First-principles data

Experimentally, unstrained Sr2SnO4 (K2MgF4 type, I4/mmm) has a = 4.037, c = 12.53 Å. At the r²SCAN level, Ruddlesden-Popper strontium orthostannate in I4/mmm, no. 139 ((110) biaxial strain, ε = +0.8%) shows an a of 4.067 Å, a unit-cell parameter c of 12.76 Å, a ρ of 5.635 g/cc, an average distance from each atom to its closest neighbor of 2.160 Å, a shortest Sn–neighbor distance in the first coordination shell of 2.033 Å and a longest Sn bond length in the first coordination shell of 2.076 Å.